non-crystalline Zn₂SiO₄, reaction Zn-O + H2O → Zn-OH + H-O of one molecule with one Zn-O bond, at one 2.09 Å bond picked for a low product, with the attacked Zn bonded to 4 O, and the leaving O to 1 Si and 2 Zn at angles of 97° and 137° to the bond, at the transition state by r2SCAN+rVV10 (remark: a learned potential made the glass; a higher saddle may lie on the way) => net charge on the attacked Zn by Bader partitioning 1.34 e, AIM charge on the departing oxygen atom -1.46 e, Bader charge of the molecule-derived O -1.27 e, atoms-in-molecules (AIM) net charge of the transferred hydrogen 0.65 e
non-crystalline InGaZnO₄, reaction Zn-O + H2O → Zn-OH + H-O of one molecule with one Zn-O bond, at one 2.06 Å bond picked as typical, with the attacked Zn bonded to 5 O, and the leaving O to 1 Ga, 1 Zn and 2 In at angles of 95°, 104° and 125° to the bond, before the molecule comes by r2SCAN+rVV10 (remark: a learned potential made the glass) => net charge on the attacked Zn by Bader partitioning 1.34 e, AIM charge on the departing oxygen atom -1.28 e